The (100) face of Tl₅BiTe₄ in C2/m, monoclinic (9.6 Å thin film) was studied in HISS (remark: doubtful: it includes the strain energy of another functional's geometry), where its E_surf equals 0.10 J/m2. Within DFT-PBEsol, the (100) face of TiRhPtZn in I4̄m2, tetragonal (10.0 Å thin film) is found to have an electronic density of states near the Fermi level (within about 0.2 eV) of 0.771 states/eV per atom. Within vdW-DF3-opt2, BaCaZn in I4mm, tetragonal is found to have an electronic density of states near the Fermi level (within about 0.2 eV) of 1.012 states/eV per atom and an average Fermi velocity of 3.546 10⁵ m/s. Within DFT-r2SCAN, the point defect Ba_{Sr} in SrPdAgSi₂ in I4̄m2, tetragonal (site fraction 1/5) is found to have an energy of substitution of 0.48 eV.